[r²SCAN] alpha-CaAlF5 [C2/c]: E_form = -4.0 eV per atom
[r2SCANh] pseudowollastonite-type SrSiO3: E_form = -3.3 eV per atom [measured: formation enthalpy -1633.9 kJ/mol (298 K)]
[r2SCANh] WAg8Ge7Si8P24 [Cm] (remark: the magnetic order is undecided): net spin moment = 0.0 μ_B/atom
[r²SCAN] Th2Ge [I4/mcm], (312) facet: γ_surf = 1.4 J/m2
[r2SCAN, against HSE06's band edges] CuCdAlS3 [Cm], As substituting for S (AsS): donor depth below Ec = 1.64 eV, acceptor CTL w.r.t. VBM = 1.12 eV, trap depth of the deepest defect level, relative to the nearest band edge = 0.81 eV, defect emission peak energy = 0.94 eV, classical capture barrier height in the configuration coordinate diagram = 1.26 eV
[r²SCAN] BaSrMgWO6 [F-43m]: atomic volume = 13 Å³ per atom
[r²SCAN] MnCo3Ga4 [P4/mmm], (104) surface, slab: large: r2SCAN-calculated fluorine adsorption energy ΔE_F = -0.967 eV
[r2SCANh] Mg16S15Br [I-43m]: E_form = -1.6 eV per atom
[HSE06] CsNaS [P4/nmm]: calculated band gap = 3.5 eV
[r2SCAN+rVV10] Sc4SbTe4 [C2/m], (101) facet: E_vac − EF = 4.1 eV
[r²SCAN] Sr4Hf3TiO12 [P-1], (001) facet: γ_surf = 1.3 J/m2
[rev-vdW-DF2] Lu2Se2S [Immm]: calculated band gap = 0.8 eV
[HSE06] Hf3GeO8 [I-42m]: atomic volume = 11 Å³ per atom
[HSE06+D3] Au2SnSe2S [Cmc21]: net spin moment = 0.0 μ_B/atom
[r2SCANh] TaBe8Sn7As16 [I-4]: E_form = -0.2 eV per atom
[r²SCAN] HfZr2N [Cmc21], isolated Ta impurity: solution energy of Ta = 0.46 eV, enthalpy of solution of Ta at saturation = 0.46 eV, Ta solute misfit volume ΔV = -3.7 Å^3
[r²SCAN] Pr24Mg7In [P4/mmm]: E_form = -0.1 eV per atom
[r²SCAN] TaZn2Al [P4/mmm]: shear modulus = 95 GPa, Young's modulus E = 234 GPa
[r²SCAN] YFe2B2 [I4/mmm] (remark: the magnetic order is undecided): net spin moment = 0.6 μ_B/atom
[r2SCAN+rVV10] PbTi3O7 [P21/m]: net spin moment = 0.0 μ_B/atom
[the study of adsorption in HSE06 (starting from r2SCAN+rVV10's structures)] In2GeTe [I-42d], (110) surface: ΔE_H* (HSE06) = 0.19 eV
[GGA-PBEsol] Zr4BN [Imma], face: (1 0 1): E_surf of the energetically most favourable (101) termination = 1.89 J/m2, work function of the most stable (101) termination = 4.27 eV
[HSE06] AgCTeO3F3 [R-3]: calculated smallest valence-to-conduction band separation at the same k-point = 2.10 eV, calculated SOC-corrected band gap = 1.92 eV
[r²SCAN] Zr8NbSi7O32 [I-4]: maximum local magnetic moment = 0.37 μ_B, magnetisation μ0M = 0.00 T, energetic preference for ferromagnetism over the lowest-lying alternative ordering = -5 meV per magnetic atom
[r²SCAN] MnNi4Zn3 [R-3m], (11-20) facet: γ_surf = 1.8 J/m2
[the study of a defect (r2SCAN, against HSE06's band edges)] Y2Ti3O9 [Pnma], Zn substituting for Y (ZnY): ΔHf of the defect at EF = E_VBM + Eg/2 in its most favorable growth limit = 0.80 eV
[r2SCAN+rVV10] BaIrZn3 [Imma]: net spin moment = 0.0 μ_B/atom
[r²SCAN] Cr2B3 [Cmcm]: E_form = -0.4 eV per atom
[r²SCAN] AgHg2AlS4 [I-42m]: lowest antisite pair formation energy = 0.23 eV
[DD-r2SCANH with spin-orbit coupling] Ra3Bi2O8 [R-3m]: excess of the smallest direct bandgap over the fundamental bandgap at the DD-r2SCANH level = 0.00 eV
[r²SCAN] LaRh4Ge6 [I-42m]: E_form = -0.6 eV per atom
[r2SCAN+rVV10] Zn2SnGeAs4 [I-4]: net spin moment = 0.0 μ_B/atom